Computed values

transition-state theory on rev-vdW-DF2//r2SCAN+rVV10 gives the reaction F* + HfCl4 → Cl* + HfFCl3 on amorphous HfO2 with 6.7 F per nm² (1.19 nm² cell, gas at 10 Pa) (remark: this method missed its lab check on sticking probabilities; includes a rearrangement of the surface; one patch of a glass that a learned potential made; the product can fall back, so it assumes a further step that takes 1 s; the saddle may be that of another motion; the slab has a lower form) a lg(r_net / s⁻¹) per site, competing pathways excluded, T = 150 °C of 2.1, a lg(r_net / s⁻¹) per site, competing pathways excluded, T = 250 °C of 3.9, a lg(r_net / s⁻¹) per site, competing pathways excluded, T = 350 °C of 3.8 and a lg(r_net / s⁻¹) per site, competing pathways excluded, T = 450 °C of 3.7.
transition-state theory on rev-vdW-DF2//r2SCAN+rVV10 predicts that the reaction hexyne → C6H9* + H* (by C-H scission, on the surface's metal atoms; hexyne = 3-hexyne) on bare cubic-phase TaN(100) with a distortion (1.54 nm² slab cell, gas phase at 10 Pa) (remark: this method missed its lab check on sticking probabilities; a structure isn't fully relaxed; assumes that the H is carried off; its electronic state is in doubt; the ideal slab's distortion is peculiar to this cell) has a lg(r_net / s⁻¹) per site, competing pathways excluded, T = 150 °C of -0.3, a lg(r_net / s⁻¹) per site, competing pathways excluded, T = 250 °C of 2.0, a lg(r_net / s⁻¹) per site, competing pathways excluded, T = 350 °C of 3.5 and a lg(r_net / s⁻¹) per site, competing pathways excluded, T = 450 °C of 4.1.
transition-state theory on rev-vdW-DF2//r2SCAN+rVV10 gives the reaction C2H5O* → C2H4 + OH* at a full inhibitor layer of ethanol (bound by EtOH + OH* → C2H5O* + H2O; 5.7 per nm²) on wurtzite-structure (B4) CoO(0001) with 5.7 bridging OH per nm², standing in for the native oxide of cobalt (1.40 nm² periodic slab model) (remark: r2SCAN+rVV10 missed its lab check on layers' densities and losses; the initial surface has a lower form; the loss may only thin the layer; the reference surface relaxed to a lower form; this method nearly closes the oxide's gap; with estimated vibrations) a lg(r_net / s⁻¹) per site, competing pathways excluded, T = 150 °C of -8.4, a lg(r_net / s⁻¹) per site, competing pathways excluded, T = 250 °C of -4.2, a lg(r_net / s⁻¹) per site, competing pathways excluded, T = 350 °C of -1.4 and a lg(r_net / s⁻¹) per site, competing pathways excluded, T = 450 °C of 0.7.
transition-state theory on rev-vdW-DF2//r2SCAN+rVV10 gives the reaction Ru(tmm)(CO)3 → Ru(tmm)(CO)2* + CO* (Ru(tmm)(CO)3 = tricarbonyl(trimethylenemethane)ruthenium) at a full inhibitor layer of aniline (bound by aniline → C6H6N* + ½ H2; 4.0 per nm²), less one molecule per cell, on Ru(0001) surface covered by a quarter monolayer of oxygen on hcp sites in a (2×2) pattern (1.76 nm² slab cell, gas phase at 10 Pa) (remark: not checked against measurements; a higher saddle may lie on the way; from a constrained structure, not a true saddle; the product can fall back, so it assumes a further step that takes 1 s; the top may be a constrained point on the way into the layer; with estimated vibrations) a lg(r_net / s⁻¹) per site, competing pathways excluded, T = 150 °C of -8.0, a lg(r_net / s⁻¹) per site, competing pathways excluded, T = 250 °C of -9.5 and a lg(r_net / s⁻¹) per site, competing pathways excluded, T = 350 °C of -10.5.
transition-state theory on r2SCAN+rVV10 predicts that the reaction Hf(MeCp)2Me(OMe) → Hf(MeCp)2(OMe)* + Me* (opening one of the surface's Si-O bonds; Hf(MeCp)2Me(OMe) = methoxo(methyl)bis(methylcyclopentadienyl)hafnium) on dehydrated amorphous SiO2 with 1.4 free OH groups per nm² and strained, exposed Si atoms (1.45 nm² slab cell, gas phase at 10 Pa) (remark: this method missed its lab check on sticking probabilities; a higher saddle may lie on the way; one patch of a glass that a learned potential made; the slab has a lower form) has a lg(r_net / s⁻¹) per site, competing pathways excluded, T = 150 °C of 3.1, a lg(r_net / s⁻¹) per site, competing pathways excluded, T = 250 °C of 4.0, a lg(r_net / s⁻¹) per site, competing pathways excluded, T = 350 °C of 3.9 and a lg(r_net / s⁻¹) per site, competing pathways excluded, T = 450 °C of 3.1.
transition-state theory on rev-vdW-DF2//r2SCAN+rVV10 predicts that the reaction Hf(NEtMe)4 → C12H31HfN4* + H* (by C-H scission; Hf(NEtMe)4 = tetrakis(ethylmethylamido)hafnium) at a full inhibitor layer of aniline (bound by aniline → C6H6N* + ½ H2; 2.7 per nm²) on W(110) (clean surface) (1.48 nm² slab cell, gas phase at 10 Pa) (remark: not checked against measurements; a product has no bond to the surface, and might desorb; assumes that the H is carried off; with estimated vibrations) has a lg(r_net / s⁻¹) per site, competing pathways excluded, T = 150 °C of -7.2, a lg(r_net / s⁻¹) per site, competing pathways excluded, T = 250 °C of -7.2 and a lg(r_net / s⁻¹) per site, competing pathways excluded, T = 350 °C of -7.2.
transition-state theory on optB88-vdW//r2SCAN+rVV10 predicts that the reaction C6H6N* + H2 → aniline + H* at a full inhibitor layer of aniline (bound by aniline + OH* → C6H6N* + H2O; 2.7 per nm²) on amorphous MoO3 surface bearing 4.1 OH groups per square nanometer, a model of the native oxide on Mo metal (1.46 nm² slab cell, gas phase at 10 Pa) (remark: r2SCAN+rVV10 missed its lab check on layers' densities and losses; a lower path may exist; a structure isn't fully relaxed; one patch of a glass that a learned potential made) has a lg(r_net / s⁻¹) per site, competing pathways excluded, T = 150 °C of -19.3, a lg(r_net / s⁻¹) per site, competing pathways excluded, T = 250 °C of -15.1, a lg(r_net / s⁻¹) per site, competing pathways excluded, T = 350 °C of -12.2 and a lg(r_net / s⁻¹) per site, competing pathways excluded, T = 450 °C of -10.2.
transition-state theory on optB88-vdW//r2SCAN+rVV10 predicts that the reaction Si-H* + Ru(dmbd)(CO)3 → Si-Ru(CO)3(dmbd·H)* (Ru(dmbd)(CO)3 = tricarbonyl(2,3-dimethylbutadiene)ruthenium) on H/Si0.5Ge0.5(100)-(2×1) (two H per dimer, one on each atom) (1.22 nm² slab cell, gas phase at 10 Pa) (remark: r2SCAN+rVV10 missed its lab check on sticking probabilities; one random arrangement of the alloy; the product can fall back, so it assumes a further step that takes 1 s; the saddle may be that of another motion; with estimated vibrations) has a lg(r_net / s⁻¹) per site, competing pathways excluded, T = 150 °C of -10.1, a lg(r_net / s⁻¹) per site, competing pathways excluded, T = 250 °C of -10.8, a lg(r_net / s⁻¹) per site, competing pathways excluded, T = 350 °C of -11.2 and a lg(r_net / s⁻¹) per site, competing pathways excluded, T = 450 °C of -11.6.